According to WC, NiZnO₂ (R3m) (90° spin spiral) has a theoretical band gap of 0.00 eV.
At the DFT (PBEsol) level, Co₃Ru₇W₂ (Pm) shows a theoretical band gap of 0.00 eV.
According to evGW@r2SCAN, SbSc₃Se₆ (P2₁/m) has a theoretical band gap of 2.04 eV.
At the HSE06 hybrid DFT level, In₃Al₄AsBi₆ (R3m) (uniaxial [0001] strain of +1.6%) shows a theoretical band gap of 0.00 eV.
At the MS2 level, CsYCdCl6 (P312) (on the lattice of CsScCdCl6) shows a theoretical band gap of 4.83 eV.
According to DFT (PBEsol), Y₄Ga₃BN₈ (P3m1) has a theoretical band gap of 0.45 eV.
According to HLE17, H2Ca2O3 (P-3m1) (+1.6% uniaxial strain along [11-20], other dimensions held) has a theoretical band gap of 5.37 eV.
At the HSE03 level, BSiAsN4 (R3) (on the lattice of BSiPN4) shows a theoretical band gap of 5.66 eV.
At the DFT-LDA level, HgAu₂SiS₂Se₂ (Fmm2) (using the Ag₂HgSiS₂Se₂ cell parameters) shows a theoretical band gap of 0.00 eV.
According to HSE06 hybrid DFT, ordered Cs₁.₅Rb₀.₅S (P-4m2) has a theoretical band gap of 2.77 eV.
According to HSE06+D3(BJ), C₆H₄BCl₃N₂Se (C2/m) has a theoretical band gap of 2.48 eV.
At the HSE06+D3(BJ) level, HfTaNb2S8 (C2/m) shows a theoretical band gap of 0.00 eV.